Calculated properties

- MoPt$_{4}$Se$_{10}$ (C2/m): r2SCAN+rVV10 mean distance from the Mo site to its 6 nearest neighbours 2.589 Å
- MoPt$_{2}$S$_{4}$Te$_{2}$ (C2/m): DFT-r2SCAN mean distance from the Mo site to its 6 nearest neighbours 2.677 Å
- CrMoN2 (Cm): DFT-PBEsol mean distance from the Mo site to its 6 nearest neighbours 2.124 Å
- Na2Li2MoO4 (C2/m): DFT-r2SCAN mean distance from the Mo site to its 6 nearest neighbours 2.066 Å
- MoTaSnS6 (Cm): r2SCAN+rVV10 mean distance from the Mo site to its 6 nearest neighbours 2.454 Å
- MoMnSe$_{4}$ (C2/m): rev-vdW-DF2 mean distance from the Mo site to its 6 nearest neighbours 2.543 Å